DFT results

Compound; Space group; Method; Remark; Highest-frequency Γ mode without LO–TO splitting [cm⁻¹]
Pb2CdTeO6; C2/c; r2SCAN; without LO-TO splitting; 697
BaAg2MgF6; P2_1/c; r2SCAN; "has imaginary modes; without LO-TO splitting"; 483
CaCTeO5; Pbca; r2SCAN; without LO-TO splitting; 1559
CaRh2O4; Pnma; r2SCAN; without LO-TO splitting; 662
CoGa2Se4; I-4; r2SCAN; without LO-TO splitting; 250
spinel MgRh2O4; -; r2SCAN; without LO-TO splitting; 622
Ca3Fe2N4; Imm2; r2SCAN; without LO-TO splitting; 815
BaHf(PO4)2; P-3m1; r2SCAN; "has imaginary modes; without LO-TO splitting"; 1211
Bi2O3; P6_3mc; r2SCAN; "has imaginary modes; without LO-TO splitting"; 547
RbPrSe2; R-3m; r2SCAN+rVV10; without LO-TO splitting; 171
SrFeF4; I4/mcm; r2SCAN+U; without LO-TO splitting; 463
CaInAlS4; Cmcm; r2SCAN; without LO-TO splitting; 467
Mg4As2O; I4/mmm; r2SCAN; without LO-TO splitting; 518
Ba4Ru3O10; Cmce; PBEsol+U; without LO-TO splitting; 746
BaSrMnWO6; F-43m; r2SCAN+U; "has imaginary modes; without LO-TO splitting"; 837
Ba2Ru3O8; C2/m; r2SCAN; without LO-TO splitting; 618